Simulation summary

monoclinic hafnium dioxide, pair made of Ta at the Hf position and H in an interstitial position (Ta_Hf–Hᵢ) | HSE06 | pair binding energy (Fermi level at the host's own trapped hole's level, positive means attraction): -0.15 eV | pair binding energy (Fermi energy at mid-gap, positive means attraction): -0.15 eV | pair binding energy (Fermi energy at the conduction band edge, positive means attraction): -0.10 eV | pair binding energy (neutral defects, positive means attraction): 2.54 eV